First-principles data

Formula; Space group; Theory; Remark; Result
NaPb2Mn2V3O12; I-42d; r²SCAN+U; without scattering by spins; "lattice thermal conductivity along a at 300 K by the Boltzmann equation in r2SCAN+U 1.06 W/(m K); lattice thermal conductivity along b at 300 K by the Boltzmann equation in r2SCAN+U 1.06 W/(m K); lattice thermal conductivity along c at 300 K by the Boltzmann equation in r2SCAN+U 1.05 W/(m K); lattice thermal conductivity in its best direction at 300 K by the Boltzmann equation in r2SCAN+U 1.06 W/(m K); mean lattice thermal conductivity with one isotope of each element at 300 K by the Boltzmann equation in r2SCAN+U 1.05 W/(m K)"
BiMnGaO5; Pbam; r²SCAN+U; without scattering by spins; "lattice thermal conductivity along a at 300 K by the Boltzmann equation in r2SCAN+U 4.19 W/(m K); lattice thermal conductivity along b at 300 K by the Boltzmann equation in r2SCAN+U 5.41 W/(m K); lattice thermal conductivity along c at 300 K by the Boltzmann equation in r2SCAN+U 5.19 W/(m K); lattice thermal conductivity in its best direction at 300 K by the Boltzmann equation in r2SCAN+U 5.41 W/(m K); mean lattice thermal conductivity with one isotope of each element at 300 K by the Boltzmann equation in r2SCAN+U 4.95 W/(m K)"
Mn2GeO4; Pbam; r²SCAN+U; without scattering by spins; "lattice thermal conductivity along a at 300 K by the Boltzmann equation in r2SCAN+U 7.29 W/(m K); lattice thermal conductivity along b at 300 K by the Boltzmann equation in r2SCAN+U 6.49 W/(m K); lattice thermal conductivity along c at 300 K by the Boltzmann equation in r2SCAN+U 12.26 W/(m K); lattice thermal conductivity in its best direction at 300 K by the Boltzmann equation in r2SCAN+U 12.26 W/(m K); mean lattice thermal conductivity with one isotope of each element at 300 K by the Boltzmann equation in r2SCAN+U 8.73 W/(m K)"
MnAl2O4; P4122; r²SCAN+U; without scattering by spins; "lattice thermal conductivity along a at 300 K by the Boltzmann equation in r2SCAN+U 16.65 W/(m K); lattice thermal conductivity along b at 300 K by the Boltzmann equation in r2SCAN+U 16.65 W/(m K); lattice thermal conductivity along c at 300 K by the Boltzmann equation in r2SCAN+U 18.08 W/(m K); lattice thermal conductivity in its best direction at 300 K by the Boltzmann equation in r2SCAN+U 18.08 W/(m K); mean lattice thermal conductivity with one isotope of each element at 300 K by the Boltzmann equation in r2SCAN+U 17.14 W/(m K)"
T′-La2CuO4; I4/mmm; r²SCAN+U; without scattering by spins; "lattice thermal conductivity along a at 300 K by the Boltzmann equation in r2SCAN+U 8.42 W/(m K); lattice thermal conductivity along b at 300 K by the Boltzmann equation in r2SCAN+U 8.42 W/(m K); lattice thermal conductivity along c at 300 K by the Boltzmann equation in r2SCAN+U 4.36 W/(m K); lattice thermal conductivity in its best direction at 300 K by the Boltzmann equation in r2SCAN+U 8.42 W/(m K); mean lattice thermal conductivity with one isotope of each element at 300 K by the Boltzmann equation in r2SCAN+U 7.09 W/(m K)"
BaSr2Y2Cu2PtO10; Cm; r²SCAN+U; without scattering by spins; "lattice thermal conductivity along a at 300 K by the Boltzmann equation in r2SCAN+U 1.97 W/(m K); lattice thermal conductivity along b at 300 K by the Boltzmann equation in r2SCAN+U 2.58 W/(m K); lattice thermal conductivity along c at 300 K by the Boltzmann equation in r2SCAN+U 2.47 W/(m K); lattice thermal conductivity in its best direction at 300 K by the Boltzmann equation in r2SCAN+U 2.58 W/(m K); mean lattice thermal conductivity with one isotope of each element at 300 K by the Boltzmann equation in r2SCAN+U 2.29 W/(m K)"
TiTaO4; I41md; r²SCAN+U; without scattering by spins; "lattice thermal conductivity along a at 300 K by the Boltzmann equation in r2SCAN+U 10.10 W/(m K); lattice thermal conductivity along b at 300 K by the Boltzmann equation in r2SCAN+U 10.10 W/(m K); lattice thermal conductivity along c at 300 K by the Boltzmann equation in r2SCAN+U 9.00 W/(m K); lattice thermal conductivity in its best direction at 300 K by the Boltzmann equation in r2SCAN+U 10.10 W/(m K); mean lattice thermal conductivity with one isotope of each element at 300 K by the Boltzmann equation in r2SCAN+U 9.76 W/(m K)"
Ba2Cu2O5; Pna21; r²SCAN+U; -; "lattice thermal conductivity along a at 300 K by the Boltzmann equation in r2SCAN+U 2.10 W/(m K); lattice thermal conductivity along b at 300 K by the Boltzmann equation in r2SCAN+U 2.58 W/(m K); lattice thermal conductivity along c at 300 K by the Boltzmann equation in r2SCAN+U 2.28 W/(m K); lattice thermal conductivity in its best direction at 300 K by the Boltzmann equation in r2SCAN+U 2.58 W/(m K); free path beyond which half of the heat is carried at 300 K by the Boltzmann equation in r2SCAN+U 37.3 nm; mean lattice thermal conductivity with one isotope of each element at 300 K by the Boltzmann equation in r2SCAN+U 2.34 W/(m K)"
double perovskite Ba2MnWO6; -; r²SCAN+U; without scattering by spins; "lattice thermal conductivity along a at 300 K by the Boltzmann equation in r2SCAN+U 4.31 W/(m K); lattice thermal conductivity along b at 300 K by the Boltzmann equation in r2SCAN+U 4.31 W/(m K); lattice thermal conductivity along c at 300 K by the Boltzmann equation in r2SCAN+U 4.31 W/(m K); lattice thermal conductivity in its best direction at 300 K by the Boltzmann equation in r2SCAN+U 4.31 W/(m K); mean lattice thermal conductivity with one isotope of each element at 300 K by the Boltzmann equation in r2SCAN+U 4.32 W/(m K)"
Sr3Cu2O5; Immm; r²SCAN+U; without scattering by spins; "lattice thermal conductivity along a at 300 K by the Boltzmann equation in r2SCAN+U 6.19 W/(m K); lattice thermal conductivity along b at 300 K by the Boltzmann equation in r2SCAN+U 9.35 W/(m K); lattice thermal conductivity along c at 300 K by the Boltzmann equation in r2SCAN+U 6.66 W/(m K); lattice thermal conductivity in its best direction at 300 K by the Boltzmann equation in r2SCAN+U 9.35 W/(m K); mean lattice thermal conductivity with one isotope of each element at 300 K by the Boltzmann equation in r2SCAN+U 7.43 W/(m K)"
BaCuO2(O2); P-1; r²SCAN+U; without scattering by spins; "lattice thermal conductivity along a at 300 K by the Boltzmann equation in r2SCAN+U 2.55 W/(m K); lattice thermal conductivity along b at 300 K by the Boltzmann equation in r2SCAN+U 2.75 W/(m K); lattice thermal conductivity along c at 300 K by the Boltzmann equation in r2SCAN+U 2.35 W/(m K); lattice thermal conductivity in its best direction at 300 K by the Boltzmann equation in r2SCAN+U 3.27 W/(m K); mean lattice thermal conductivity with one isotope of each element at 300 K by the Boltzmann equation in r2SCAN+U 2.65 W/(m K)"
MoO(PO4); Cc; r²SCAN+U; without scattering by spins; "lattice thermal conductivity along a at 300 K by the Boltzmann equation in r2SCAN+U 6.99 W/(m K); lattice thermal conductivity along b at 300 K by the Boltzmann equation in r2SCAN+U 3.30 W/(m K); lattice thermal conductivity along c at 300 K by the Boltzmann equation in r2SCAN+U 6.11 W/(m K); lattice thermal conductivity in its best direction at 300 K by the Boltzmann equation in r2SCAN+U 7.27 W/(m K); mean lattice thermal conductivity with one isotope of each element at 300 K by the Boltzmann equation in r2SCAN+U 5.15 W/(m K)"